First-principles data

Calculations on an Al_Mg-N_O pair in magnesia (Fm-3m) (charge +1, spin 1/2, about C2v symmetry, nucleus: Mg with 5 O at 2.05 to 2.13 Å and 1 N at 2.16 Å, 2.16 Å from the atom with the most spin, mean of 4 alike) with PBEsol on HSE06 geometries (remark: the isotropic part lacks core polarization) yield a ²⁵Mg isotropic hyperfine coupling constant of -0.02 MHz and an anisotropic ²⁵Mg hyperfine coupling constant b (A∥ = a + 2b) of -0.87 MHz.